DFT results

Task: estimate the r²SCAN+rVV10 result for tetragonal InI2Br [No. 139].
Answer: formation energy per atom -0.59 eV per atom

Task: estimate the r2SCAN result for tetragonal CuTiCsAs2 [No. 119] (spin polarization neglected).
Answer: formation energy per atom -0.77 eV per atom

Q: What does r2SCAN give for rhombohedral ZnLi4P2 [No. 160] (temperature: 300, carriers: holes, doping: 19)?
A: The Fröhlich scattering rate for holes in the pristine material at 300 K is 53.0 per ps, the clamped-ion permittivity ε∞ used for AMSET transport calculations is 8.2, the AMSET input static dielectric constant ε0 is 16.8, the effective polar-optical-phonon (POP) energy is 42 meV and the P-wave modulus (AMSET input) is 113 GPa.

Q: What does r2SCAN give for NaBiTeS [R3m]?
A: The magnetization M is 0.00 μB per atom.

Q: What does AMSET (r²SCAN's bands fitted to HSE06's, with spin-orbit coupling) give for rhombohedral MgLi6O4 [No. 166] (temperature: 300, bands: hse06, carriers: holes, doping: 19)?
A: The Fröhlich scattering fraction for holes in the impurity-free crystal at 300 K is 83 %, the Fröhlich scattering rate for holes in the pristine material at 300 K is 48.6 per ps and the Seebeck coefficient calculated with AMSET at 300 K and a hole concentration of 10¹⁹ cm⁻³ is 453 μV/K.

Q: What does r2SCAN give for Li2BiSb [Fm-3m] (wavelength: 300, thickness: 10)?
A: The CIELAB a* is 0.00, the color coordinate b* is 1, the metric chroma (C*) is 1, the total solar absorptance of a smooth, flat surface is 4 %, the daylight transmission through a film of thickness 10 nm is 47 % and the width of the energy window where the principal components of Re ε differ in sign is 0.00 eV.

Q: What does r2SCAN give for orthorhombic CsN3·H2O [No. 62]?
A: The average volume per atom is 17.8 A^3/atom.

Task: estimate the PBEsol result for NaSbS2 [R-3m].
Answer: high-frequency relative permittivity 9.78, frequency of the lowest Γ-point optical mode 76 cm^-1, highest Γ-point phonon frequency including LO–TO splitting 281 cm^-1 and average frequency of the IR-active modes 81 cm^-1

Task: estimate the r²SCAN+rVV10 result for monoclinic Y2C2HCl [No. 8].
Answer: density ρ 4.08 g/cc, energy relative to competing phases 75 meV per atom, cohesive energy 5.64 eV per atom and density of states at the Fermi energy 0.30 per eV per atom

Q: What does r2SCAN give for orthorhombic ScRb3P2 [No. 72]?
A: The magnetization M is 0.00 μB per atom.

Task: estimate the PBEsol result for rhombohedral La2CsTe3 [No. 160].
Answer: intrinsic resistivity at 300 K 81.5 uOhm cm

Task: estimate the r2SCAN result for rhombohedral Pd5K2Se6 [No. 166].
Answer: formation energy per atom -0.64 eV per atom

Task: estimate the PBEsol, at 300 K with vibrations result for TaW3N [P4/nmm].
Answer: atomic volume at 300 K with phonon contributions (PBEsol) 13.71 A^3/atom

Task: estimate the r²SCAN, averaged at 300 K result for monoclinic NbSe2Br2 [No. 12].
Answer: avg. mh* 1.95 m₀

Task: estimate the HSE06 result for orthorhombic BiAgSeS [No. 36].
Answer: calculated smallest valence-to-conduction band separation at the same k-point 1.96 eV

Task: estimate the r2SCAN result for rhombohedral ScKTe2 [No. 166].
Answer: density ρ 4.32 g/cc, energy relative to competing phases -70 meV per atom and cohesive energy 3.84 eV per atom